[HSE06] hexagonal YGaO3 (P63cm): computed widest DOS gap near the Fermi level E_F = 4.769 eV, computed occupied-unoccupied gap = 4.769 eV
[r2SCAN] Ta5Ru3 (P4/mmm), Nb substituting for Ta (site 3 of 3), 1 in 20: substitutional energy = 0.11 eV
[PBEsol] CaPt3Si (I4mm): average DOS within approximately ±0.2 eV of the Fermi level = 0.274 states/eV per atom, polycrystalline shear modulus in the Voigt-Reuss-Hill approximation = 59.74 GPa, Hill-averaged Young's modulus = 159.3 GPa, elastic stiffness coefficient c11 = 210.7 GPa, elastic stiffness coefficient c12 = 123.6 GPa, elastic stiffness coefficient c13 = 124.7 GPa
[r2SCAN] Ti3C2N (Immm), (010) facet, film thickness 4.3 Å: specific surface energy = 1.81 J m-2
[r2SCAN] Pd5Sn7 (I4mm), neutral O interstitial (O_{i}), 36-site supercell, μ_Sn at the Sn-rich limit: E_form = -1.48 eV
[LDA] GeSi5 (P6_3mc), neutral Ge-site vacancy (V_{Ge}), 48-site supercell, μ_Ge at the Ge-rich limit (remark: doubtful: it includes the strain energy of another functional's geometry): E_form = 3.48 eV
[LDA] PbCdI4 (C2/m), 2D form, 2L: electron affinity (EA) = 4.32 eV
[r2SCAN+SOC] Si4C (I4_1/amd), P-for-Si substitution (P_{Si}) (next to 2 C), sublattice concentration 1/40 (remark: doubtful: it includes the strain energy of another functional's geometry): substitutional energy = 0.68 eV
[HSE06] SnHg3S4 (I-42m), (100) facet, film thickness 15.0 Å: computed minimum direct energy gap = 1.043 eV
[r2SCAN] Cr4Al, (110)-cut slab, ~9 Å thick ({310} of the parent cubic lattice), outermost Cr replaced by V: average DOS within approximately ±0.2 eV of the Fermi level = 0.764 states/eV per atom
[r2SCAN] Mg3Cd4ZnO8 (Pmm2): length of lattice vector a = 3.172 Å, unit-cell edge length b = 6.373 Å, unit cell dimension c = 8.969 Å
[MS-PBEl] TaCr2 (Fd-3m), Bi-for-Ta substitution (Bi_{Ta}), sublattice concentration 1/8: average DOS within approximately ±0.4 eV of the Fermi level = 0.898 states/eV per atom
[GAM] RhNi3 (Pmmn): net magnetization = 0.84 Bohr magnetons per atom
[MACE-MPA-0 (machine-learned potential)] α-neodymium metaborate: enthalpy of formation = -2.91 eV/atom
[LDA] Ta3Zn2N (P4_132), P-for-N substitution (P_{N}), sublattice concentration 1/4 (remark: doubtful: it includes the strain energy of another functional's geometry): substitutional energy = 3.34 eV
[HSE06] Au2MgGeS3Se (Cm): length of lattice vector a = 8.032 Å, unit-cell edge length b = 7.919 Å, unit cell dimension c = 7.043 Å, theoretical density = 5.967 g cm⁻³, average nearest-neighbor distance ⟨d_NN⟩ = 2.310 Å, mean nearest-neighbour (NN) distance of germanium for a coordination number of 4 = 2.274 Å